Computed values

Task: estimate the AM05 result for the (001) surface of W2C (Pbcn) (10.4 Å film).
Answer: density of electronic states g(E) within roughly 0.2 eV on either side of the Fermi level 0.632 states/eV per atom

Q: What does DFT (PBE) give for TaWO4(010) surface (#65) (10.7 Å thick film)?
A: The density of electronic states g(E) within roughly 0.2 eV on either side of the Fermi level is 0.440 states/eV per atom.

Q: What does DFT (r2SCAN) give for RuNi (#166)?
A: The density of electronic states g(E) within roughly 0.2 eV on either side of the Fermi level is 1.171 states/eV per atom and the average band velocity magnitude at EF is 4.040 10⁵ m/s.

Q: What does r2SCAN+SOC give for the (11-20) surface of AgCuAl2 (P-6m2) (7.1 Å film) (remark: doubtful)?
A: The density of electronic states g(E) within roughly 0.2 eV on either side of the Fermi level is 0.313 states/eV per atom.

Q: What does DFT (PBE) give for CoNiSi4 (R-3m)?
A: The density of electronic states g(E) within roughly 0.2 eV on either side of the Fermi level is 0.182 states/eV per atom.

Task: estimate the DFT (r2SCAN) result for a (0001) surface slab of Li3Bi (trilithium bismuthide) (about 8 Å thick, with potassium in place of the outermost lithium).
Answer: density of electronic states g(E) within roughly 0.2 eV on either side of the Fermi level 0.199 states/eV per atom

Q: What does DFT (PBE) give for HfIn(010) surface (#62) (6.1 Å thick film)?
A: The density of electronic states g(E) within roughly 0.2 eV on either side of the Fermi level is 1.109 states/eV per atom.

Task: estimate the DFT (PBEsol) result for the (001) surface of Al (Fm-3m) (4.0 Å film).
Answer: density of electronic states g(E) within roughly 0.2 eV on either side of the Fermi level 0.535 states/eV per atom